DFT results

Crystal  Symmetry  experiment  Functional  Result
cesium yttrium cobalt selenide (CsYCoSe3)  Cmcm  -  r2SCAN+rVV10 shifted to the HSE06 gap  static refractive index n(0) 2.30; ε_inf 5.27; optical constant n at 589 nm 2.51; zero-frequency electronic birefringence Δn(0) 0.243; birefringence at 589 nm 0.436; photon energy at which the direct absorption coefficient reaches 1 μm⁻¹ 2.35 eV
Ba2CeZnS5  Cmc21  -  r2SCAN+rVV10 shifted to the HSE06 gap  static refractive index n(0) 2.36; ε_inf 5.59; optical constant n at 589 nm 2.58; zero-frequency electronic birefringence Δn(0) 0.129; birefringence at 589 nm 0.198; photon energy at which the direct absorption coefficient reaches 1 μm⁻¹ 2.33 eV
NiClF3  P1  -  r2SCAN+U+rVV10 shifted to the HSE06 gap  static refractive index n(0) 2.41; ε_inf 5.81; optical constant n at 589 nm 1.14; zero-frequency electronic birefringence Δn(0) 1.313; birefringence at 589 nm 1.059; photon energy at which the direct absorption coefficient reaches 1 μm⁻¹ 1.07 eV
Ra2InSbO6  Fm-3m  -  r2SCAN shifted to the HSE06 gap  static refractive index n(0) 2.04; ε_inf 4.16; optical constant n at 589 nm 2.12; photon energy at which the direct absorption coefficient reaches 1 μm⁻¹ 2.51 eV; calculated optical absorption onset relative to E_g 0.33 eV; photon energy at which the direct absorption coefficient reaches 10 μm⁻¹ 5.37 eV
sodium barium lead oxide (Na2BaPbO4)  I-42m  -  r2SCAN shifted to the HSE06 gap  static refractive index n(0) 1.92; ε_inf 3.68; optical constant n at 589 nm 2.01; zero-frequency electronic birefringence Δn(0) 0.012; birefringence at 589 nm 0.004; V_d 12
barium strontium magnesium sulfide (BaSrMgS3)  Pnma  -  r2SCAN+rVV10 shifted to the HSE06 gap  static refractive index n(0) 2.13; ε_inf 4.55; optical constant n at 589 nm 2.21; zero-frequency electronic birefringence Δn(0) 0.012; birefringence at 589 nm 0.011; V_d 20
mercury iron fluoride (HgFeF6)  P-1  -  r2SCAN+U shifted to the HSE06 gap  static refractive index n(0) 1.86; ε_inf 3.45; optical constant n at 589 nm 2.08; zero-frequency electronic birefringence Δn(0) 0.303; birefringence at 589 nm 0.613; photon energy at which the direct absorption coefficient reaches 1 μm⁻¹ 2.36 eV
FrNa2PS4  I-42m  -  r2SCAN+rVV10 shifted to the HSE06 gap  static refractive index n(0) 1.94; ε_inf 3.75; optical constant n at 589 nm 1.99; zero-frequency electronic birefringence Δn(0) 0.012; birefringence at 589 nm 0.013; V_d 24
cesium calcium copper fluoride (CsCaCuF6)  Imma  -  r2SCAN shifted to the HSE06 gap  static refractive index n(0) 1.59; ε_inf 2.52; optical constant n at 589 nm 1.63; zero-frequency electronic birefringence Δn(0) 0.089; birefringence at 589 nm 0.120; V_d 18
MgTe6O13  R-3  -  r2SCAN shifted to the HSE06 gap  static refractive index n(0) 2.16; ε_inf 4.68; optical constant n at 589 nm 2.24; zero-frequency electronic birefringence Δn(0) 0.083; birefringence at 589 nm 0.104; V_d 21
Na2FeAtO6  P21/c  -  r2SCAN+U shifted to the HSE06 gap  static refractive index n(0) 2.54; ε_inf 6.47; optical constant n at 589 nm 3.33; zero-frequency electronic birefringence Δn(0) 0.112; birefringence at 589 nm 0.093; photon energy at which the direct absorption coefficient reaches 1 μm⁻¹ 1.77 eV
KGaP4O12  C2/m  -  r2SCAN shifted to the HSE06 gap  static refractive index n(0) 1.53; ε_inf 2.33; optical constant n at 589 nm 1.53; zero-frequency electronic birefringence Δn(0) 0.017; birefringence at 589 nm 0.017; V_d 82
K3DyY2Se6  C2/m  -  r2SCAN+rVV10 shifted to the HSE06 gap  static refractive index n(0) 2.27; ε_inf 5.13; optical constant n at 589 nm 2.40; zero-frequency electronic birefringence Δn(0) 0.116; birefringence at 589 nm 0.159; V_d 12
C6H6N10O10  P21/c  -  r2SCAN+rVV10 shifted to the HSE06 gap  static refractive index n(0) 1.90; ε_inf 3.59; optical constant n at 589 nm 2.06; zero-frequency electronic birefringence Δn(0) 0.318; birefringence at 589 nm 0.427; V_d 5.0
lead magnesium tantalum oxide (Pb3MgTa2O9)  P-3m1  Pb3MgTa2O9 (cubic perovskite, Pm-3m): refractive index = 2.475 (single crystal)  r2SCAN shifted to the HSE06 gap + SOC  static refractive index n(0) 2.46; ε_inf 6.03; optical constant n at 589 nm 2.58; zero-frequency electronic birefringence Δn(0) 0.009; birefringence at 589 nm 0.012; V_d 16
lead nickel fluoride (PbNi2F9)  C2  -  r2SCAN+U shifted to the HSE06 gap  static refractive index n(0) 2.10; ε_inf 4.41; optical constant n at 589 nm 1.84; zero-frequency electronic birefringence Δn(0) 0.350; birefringence at 589 nm 0.324; photon energy at which the direct absorption coefficient reaches 1 μm⁻¹ 1.34 eV
HoBi(AsO4)2  I-4m2  -  r2SCAN shifted to the HSE06 gap  static refractive index n(0) 1.94; ε_inf 3.75; optical constant n at 589 nm 1.97; zero-frequency electronic birefringence Δn(0) 0.077; birefringence at 589 nm 0.075; V_d 34
BaMo3(BO3)4  C2  -  r2SCAN+U shifted to the HSE06 gap  static refractive index n(0) 2.02; ε_inf 4.08; optical constant n at 589 nm 2.00; zero-frequency electronic birefringence Δn(0) 0.112; birefringence at 589 nm 0.102; photon energy at which the direct absorption coefficient reaches 1 μm⁻¹ 1.16 eV
francium copper protactinium sulfide (FrCuPaS3)  Cmcm  -  r2SCAN+rVV10 shifted to the HSE06 gap  static refractive index n(0) 2.26; ε_inf 5.10; optical constant n at 589 nm 2.41; zero-frequency electronic birefringence Δn(0) 0.209; birefringence at 589 nm 0.314; photon energy at which the direct absorption coefficient reaches 1 μm⁻¹ 2.27 eV
Te17Se12  P1  -  r2SCAN+rVV10 shifted to the HSE06 gap  static refractive index n(0) 3.71; ε_inf 13.8; optical constant n at 589 nm 4.11; zero-frequency electronic birefringence Δn(0) 0.300; birefringence at 589 nm 0.728; photon energy at which the direct absorption coefficient reaches 1 μm⁻¹ 1.06 eV
Sn3(P2O7)2  P-1  -  r2SCAN+rVV10 shifted to the HSE06 gap  static refractive index n(0) 1.69; ε_inf 2.86; optical constant n at 589 nm 1.72; zero-frequency electronic birefringence Δn(0) 0.053; birefringence at 589 nm 0.060; V_d 38
GeAs4Se7  P-3m1  -  r2SCAN+rVV10 shifted to the HSE06 gap  static refractive index n(0) 5.63; ε_inf 31.7; optical constant n at 589 nm 6.21; zero-frequency electronic birefringence Δn(0) 0.607; birefringence at 589 nm 2.297; photon energy at which the direct absorption coefficient reaches 1 μm⁻¹ 0.86 eV
lithium zinc germanide (Li2ZnGe)  F-43m  -  r2SCAN shifted to the HSE06 gap  static refractive index n(0) 4.38; ε_inf 19.2; optical constant n at 589 nm 5.46; photon energy at which the direct absorption coefficient reaches 1 μm⁻¹ 1.38 eV; calculated optical absorption onset relative to E_g 1.02 eV; photon energy at which the direct absorption coefficient reaches 10 μm⁻¹ 1.59 eV
NiFe5(PO4)6  P1  -  r2SCAN+U shifted to the HSE06 gap  static refractive index n(0) 2.09; ε_inf 4.35; optical constant n at 589 nm 1.56; zero-frequency electronic birefringence Δn(0) 0.326; birefringence at 589 nm 0.533; photon energy at which the direct absorption coefficient reaches 1 μm⁻¹ 1.48 eV